{"formula": "TiS3", "sg": "P21/m", "case": "Pt substituting for Ti, 1 in 8", "xc": "rVV10", "energy of substitution [eV]": 4.24}
{"formula": "In6GaP5As2", "sg": "Cm", "case": "Te substituting for As (site 1 of 2), 1 in 6", "xc": "r2SCAN+rVV10", "energy of substitution [eV]": 0.95}
{"formula": "Ta₉Co₂S₆", "sg": "P-62m", "case": "substitutional Ni impurity at the Co site, 1 in 4", "xc": "MACE-MPA-0 (machine-learned potential)", "energy of substitution [eV]": 0.04}
{"formula": "SnCdSe₂", "sg": "P4/mmm", "case": "substitutional Sb impurity at the Cd site, 1 in 8", "xc": "GGA-PBEsol", "energy of substitution [eV]": 0.99}
{"formula": "Mg₂AuAg", "sg": "P4/mmm", "case": "substitutional Cu impurity at the Mg site, 1 in 16", "xc": "BLYP", "remark": "doubtful: it includes the strain energy of another functional's geometry", "energy of substitution [eV]": 1.03}
{"formula": "Ti₂Mo₃Si₄", "sg": "P2₁/c", "case": "substitutional Bi impurity at the Si site (next to 4 Mo, 1 Si and 4 Ti), 1 in 16", "xc": "r²SCAN", "energy of substitution [eV]": 3.42}
{"formula": "Ti₃IrO", "sg": "Cmcm", "case": "substitutional Ru impurity at the Ir site, 1 in 6", "xc": "r²SCAN", "energy of substitution [eV]": 0.73}
{"formula": "kesterite copper zinc tin sulfide", "case": "substitutional Bi impurity at the S site, 1 in 16", "xc": "MACE-MPA-0 (machine-learned potential)", "energy of substitution [eV]": 1.84}
{"formula": "ZrGa2-type TiAl₂", "case": "substitutional Ru impurity at the Al site (site 1 of 3), 1 in 24", "xc": "rev-vdW-DF2", "remark": "doubtful: it includes the strain energy of another functional's geometry", "energy of substitution [eV]": -0.08}
{"formula": "Cu3PS4", "sg": "Pmn21", "case": "Pd substituting for Cu (site 1 of 2), 1 in 12", "xc": "r²SCAN", "energy of substitution [eV]": 0.87}
{"formula": "Pb₄SeTe₃", "sg": "Pmmm", "case": "substitutional Ga impurity at the Pb site (site 2 of 3), 1 in 16", "xc": "r²SCAN", "remark": "doubtful", "energy of substitution [eV]": 1.15}
{"formula": "MgZrRhAl", "sg": "F-43m", "case": "substitutional Si impurity at the Al site, 1 in 8", "xc": "PBEsol+D3(BJ)-ATM", "energy of substitution [eV]": 0.43}
{"formula": "CuGaW₂O₈", "sg": "C2/c", "case": "substitutional P impurity at the O site (next to 1 Cu and 2 W), 1 in 32", "xc": "r²SCAN", "energy of substitution [eV]": 5.58}
{"formula": "AgCu6", "sg": "I4/mmm", "case": "In substituting for Ag, 1 in 5", "xc": "r2SCAN+SOC", "remark": "doubtful: it includes the strain energy of another functional's geometry", "energy of substitution [eV]": -0.15}
{"formula": "Mg₃PtPd₂Zn₃", "sg": "P-62m", "case": "substitutional Sn impurity at the Zn site, 1 in 9", "xc": "BEEF-vdW", "remark": "doubtful: it includes the strain energy of another functional's geometry", "energy of substitution [eV]": 0.10}
{"formula": "Mg₂SeTe", "sg": "Cm", "case": "substitutional In impurity at the Mg site (site 4 of 4), 1 in 16", "xc": "r2SCAN+D3(BJ)", "remark": "doubtful: it includes the strain energy of another functional's geometry", "energy of substitution [eV]": 2.42}